Relaxed structures from a DFT study of CH3CC adsorbed on Hf/N-terminated HfN(100)

They can include metastable forms and reference structures, such as a clean host or a free molecule. Learned potentials proposed many of the starting structures, and made any amorphous part.

A slab (C3H3Hf40N40), relaxed in rev-vdW-DF2 with the first 40 atoms held:
86
Lattice="10.1277 0 0 0 10.1277 0 0 0 25" pbc="T T F"
N 0.01 0 6
Hf 5.074 0 6
N 3.048 1.013 6
Hf 8.112 1.013 6
Hf 1.023 2.026 6
N 6.087 2.026 6
Hf 4.061 3.038 6
N 9.125 3.038 6
N 2.035 4.051 6
Hf 7.099 4.051 6
Hf 0.01 5.064 6
N 5.074 5.064 6
Hf 3.048 6.077 6
N 8.112 6.077 6
N 1.023 7.089 6
Hf 6.087 7.089 6
N 4.061 8.102 6
Hf 9.125 8.102 6
Hf 2.035 9.115 6
N 7.099 9.115 6
Hf 0.01 0 8.265
N 5.074 0 8.265
Hf 3.048 1.013 8.265
N 8.112 1.013 8.265
N 1.023 2.026 8.265
Hf 6.087 2.026 8.265
N 4.061 3.038 8.265
Hf 9.125 3.038 8.265
Hf 2.035 4.051 8.265
N 7.099 4.051 8.265
N 0.01 5.064 8.265
Hf 5.074 5.064 8.265
N 3.048 6.077 8.265
Hf 8.112 6.077 8.265
Hf 1.023 7.089 8.265
N 6.087 7.089 8.265
Hf 4.061 8.102 8.265
N 9.125 8.102 8.265
N 2.035 9.115 8.265
Hf 7.099 9.115 8.265
Hf 5.087 0.024 10.529
Hf 8.089 1.025 10.529
Hf 1.023 2.026 10.531
Hf 4.085 3.026 10.529
Hf 7.087 4.028 10.529
Hf 0.006 5.066 10.53
Hf 3.046 6.073 10.53
N 1.023 7.089 10.55
Hf 6.087 7.09 10.531
Hf 9.127 8.106 10.53
Hf 2.039 9.113 10.53
N 0.003 0.005 10.558
N 3.05 1.013 10.56
N 6.087 2.026 10.564
N 9.123 3.038 10.56
N 2.042 4.046 10.558
N 5.074 5.062 10.56
N 8.107 6.07 10.558
N 4.066 8.109 10.558
N 7.099 9.117 10.56
Hf 3.046 1.012 12.716
Hf 9.127 3.039 12.716
Hf 2.031 4.054 12.708
Hf 5.073 5.066 12.715
Hf 8.115 6.081 12.708
Hf 1.023 7.089 12.711
Hf 4.058 8.098 12.708
Hf 7.101 9.113 12.716
Hf 0.015 10.125 12.708
N 8.123 1.006 12.81
N 4.05 3.045 12.811
N 7.106 4.062 12.81
N 5.068 10.117 12.811
N 1.023 2.026 12.853
Hf 6.087 2.026 12.942
N 0.005 5.065 12.855
N 3.047 6.072 12.855
N 6.087 7.089 12.853
N 9.126 8.107 12.855
N 2.04 9.114 12.855
C 6.093 2.025 15.164
C 6.103 2.026 16.397
C 6.115 2.028 17.852
H 7.117 1.792 18.247
H 5.415 1.284 18.263
H 5.825 3.011 18.257

A slab (C3H3Hf40N40), relaxed in rev-vdW-DF2 with the first 40 atoms held:
86
Lattice="10.1277 0 0 0 10.1277 0 0 0 25" pbc="T T F"
N 0.01 0 6
Hf 5.074 0 6
N 3.048 1.013 6
Hf 8.112 1.013 6
Hf 1.023 2.026 6
N 6.087 2.026 6
Hf 4.061 3.038 6
N 9.125 3.038 6
N 2.035 4.051 6
Hf 7.099 4.051 6
Hf 0.01 5.064 6
N 5.074 5.064 6
Hf 3.048 6.077 6
N 8.112 6.077 6
N 1.023 7.089 6
Hf 6.087 7.089 6
N 4.061 8.102 6
Hf 9.125 8.102 6
Hf 2.035 9.115 6
N 7.099 9.115 6
Hf 0.01 0 8.265
N 5.074 0 8.265
Hf 3.048 1.013 8.265
N 8.112 1.013 8.265
N 1.023 2.026 8.265
Hf 6.087 2.026 8.265
N 4.061 3.038 8.265
Hf 9.125 3.038 8.265
Hf 2.035 4.051 8.265
N 7.099 4.051 8.265
N 0.01 5.064 8.265
Hf 5.074 5.064 8.265
N 3.048 6.077 8.265
Hf 8.112 6.077 8.265
Hf 1.023 7.089 8.265
N 6.087 7.089 8.265
Hf 4.061 8.102 8.265
N 9.125 8.102 8.265
N 2.035 9.115 8.265
Hf 7.099 9.115 8.265
Hf 8.098 0.987 10.536
Hf 1.026 2.039 10.529
Hf 4.059 3.023 10.531
N 2.029 4.063 10.548
Hf 7.113 4.07 10.535
Hf 10.115 5.078 10.533
Hf 3.05 6.068 10.517
Hf 6.128 7.102 10.523
Hf 9.085 8.09 10.523
Hf 2.034 9.122 10.516
Hf 5.102 10.11 10.534
N 3.057 0.999 10.551
N 6.091 2.027 10.569
N 9.121 3.033 10.568
N 5.078 5.065 10.566
N 8.113 6.07 10.588
N 1.019 7.096 10.566
N 4.064 8.095 10.564
N 7.098 9.123 10.583
N 0.007 10.126 10.563
Hf 0.016 0.01 12.709
Hf 3.042 1.02 12.701
Hf 6.086 2.002 12.72
Hf 9.13 3.055 12.719
Hf 2.043 4.041 12.701
Hf 5.068 5.051 12.711
Hf 1.026 7.085 12.71
N 5.994 7.059 12.71
Hf 4.058 8.104 12.708
N 9.216 8.137 12.711
N 8.121 1.015 12.838
N 7.096 4.042 12.844
N 0.012 5.071 12.843
N 3.047 6.074 12.843
N 2.038 9.115 12.841
N 5.071 10.114 12.836
N 1.018 2.032 12.857
N 4.07 3.027 12.86
Hf 8.087 6.148 12.943
Hf 7.132 9.024 12.982
C 7.675 7.394 14.762
C 7.306 8.507 15.283
C 7.057 9.25 16.546
H 7.703 0.011 16.621
H 6.018 9.612 16.598
H 7.244 8.614 17.429
